First-principles data

| crystal | symmetry | system | theory | remark | total magnetic moment per cell [μB] | largest local spin magnetic moment μ_spin [μB] |
|---|---|---|---|---|---|---|
| Bi4Se3O4 | Amm2, No. 38 | Sn replacing Bi (site 1 of 3), 12.5% Sn | DFT-LDA | doubtful | 0.000 | 0.000 |